First-principles data

r2SCAN-D4//ωB97X-D3(BJ) gives gaseous WCl2Br (name: bromodichlorotungsten) (remark: not checked against measurements; a ground state's spin is unsure) an adiabatic ionization energy (AIE) of 7.97 eV.

PBE0-D3(BJ)//ωB97X-D3(BJ) gives gaseous NH2F (name: fluoroamine) (remark: not checked against measurements) an adiabatic ionization energy (AIE) of 10.19 eV, an adiabatic electron affinity (AEA) with the anion as a loose complex of fragments of 1.24 eV and an anion VDE (anion is a weakly bound complex of fragments) of 3.78 eV.

ωB97M-V//ωB97X-D3(BJ) gives gaseous SiHClI2 (name: chlorodiiodosilane) (remark: not checked against measurements) an adiabatic ionisation potential (AIP) for forming the rearranged cation of 9.38 eV, an adiabatic electron affinity of 1.29 eV and an anion vertical detachment energy of 2.63 eV.

B2GP-PLYP-D3(BJ)//ωB97X-D3(BJ) gives gaseous CoBr (name: cobalt monobromide) (remark: not checked against measurements; spin-contaminated; an electronic state is unsure) an adiabatic ionization energy (AIE) of 8.09 eV and a vertical electron affinity (VEA) of 1.61 eV.

ωB97M-V//ωB97X-D3(BJ) predicts that gaseous S(NEt2) (name: (diethylamido)sulfur) (remark: not checked against measurements) has an adiabatic ionization energy (AIE) of 7.43 eV.

PBE0-D3(BJ)//ωB97X-D3(BJ) gives gaseous MoO2 (name: molybdenum dioxide) an adiabatic ionization energy (AIE) of 8.69 eV.

r2SCAN-D4//ωB97X-D3(BJ) predicts that gaseous SiFBr (name: bromofluorosilylene) has an adiabatic ionization energy (AIE) of 9.59 eV.

ωB97M-V//ωB97X-D3(BJ) predicts that gaseous AlMe(nBu) (name: butyl(methyl)aluminium) has an adiabatic ionization energy (AIE) of 5.47 eV.

ωB97M-V//ωB97X-D3(BJ) gives gaseous WOCl3(SMe2) (name: trichloro(dimethyl sulfide)oxotungsten) (remark: not checked against measurements) an adiabatic ionization energy (AIE) of 7.81 eV.

r2SCAN-D4//ωB97X-D3(BJ) gives gaseous CH2OH (name: hydroxymethyl radical) an adiabatic ionization energy (AIE) of 7.74 eV.

ωB97M-V//ωB97X-D3(BJ) predicts that gaseous LaMe(OH) (name: hydroxo(methyl)lanthanum) (remark: not checked against measurements) has an adiabatic ionization energy (AIE) of 5.02 eV.

r2SCAN-D4//ωB97X-D3(BJ) predicts that gaseous C2F3Cl (name: chlorotrifluoroethylene) has an adiabatic ionization energy (AIE) of 9.28 eV.

B2GP-PLYP-D3(BJ)//ωB97X-D3(BJ) gives gaseous NCl3 (name: nitrogen trichloride) (remark: not checked against measurements) an adiabatic ionization energy (AIE) of 9.54 eV, a vertical electron affinity (VEA) of 1.04 eV, an adiabatic electron affinity (anion strongly elongated) of 2.37 eV and a vertical detachment energy of the anion (strongly elongated geometry) of 3.62 eV.

B2GP-PLYP-D3(BJ)//ωB97X-D3(BJ) predicts that gaseous GaHI2 (name: hydridodiiodogallium) (remark: not checked against measurements) has an adiabatic ionization energy (AIE) of 9.19 eV and an adiabatic electron affinity of 1.51 eV.

ωB97M-V//ωB97X-D3(BJ) predicts that gaseous CF3C(O)OCO (remark: not checked against measurements) has an adiabatic IE to a weakly bound cationic complex of fragments of 7.30 eV.

r2SCAN-D4//ωB97X-D3(BJ) predicts that gaseous GeHF3 (name: trifluorogermane) (remark: not checked against measurements) has an adiabatic ionization energy (AIE) of 12.94 eV, an adiabatic electron affinity of 0.74 eV and an anion vertical detachment energy of 2.92 eV.

PBE0-D3(BJ)//ωB97X-D3(BJ) gives gaseous AsH2(OtBu) (name: (tert-butoxy)arsine) (remark: not checked against measurements; the ion is at best metastable) an adiabatic ionization energy (AIE) of 8.58 eV, an adiabatic electron affinity of -0.19 eV and an anion vertical detachment energy of 1.24 eV.

PBE0-D3(BJ)//ωB97X-D3(BJ) predicts that gaseous RuF2Cl (name: chlorodifluororuthenium) (remark: not checked against measurements; a ground state's spin is unsure) has an adiabatic ionization energy (AIE) of 10.20 eV.

ωB97M-V//ωB97X-D3(BJ) predicts that gaseous Al(nPr) (name: propylaluminium) (remark: not checked against measurements) has an adiabatic ionization energy (AIE) of 7.29 eV.

B2GP-PLYP-D3(BJ)//ωB97X-D3(BJ) gives gaseous Co(OAc)2 (name: bis(acetato)cobalt) (remark: not checked against measurements; an electronic state is unsure) an adiabatic ionization energy (AIE) of 8.86 eV.

ωB97M-V//ωB97X-D3(BJ) gives gaseous CH3SiHOSiH(CH3)2 (remark: not checked against measurements) an adiabatic ionisation potential (AIP) for forming the rearranged cation of 6.04 eV.

PBE0-D3(BJ)//ωB97X-D3(BJ) gives gaseous AlMe2(NEt2) (name: (diethylamido)dimethylaluminium) (remark: not checked against measurements) an adiabatic ionization energy (AIE) of 7.24 eV.

PBE0-D3(BJ)//ωB97X-D3(BJ) gives gaseous TaCl5(SMe2) (name: pentachloro(dimethyl sulfide)tantalum) (remark: not checked against measurements; DFT may falsely share the charge between the ion's pieces) an adiabatic IE to a weakly bound cationic complex of fragments of 8.76 eV.

PBE0-D3(BJ)//ωB97X-D3(BJ) predicts that gaseous Al(NMe2) (name: (dimethylamido)aluminium) (remark: not checked against measurements) has an adiabatic ionization energy (AIE) of 7.70 eV.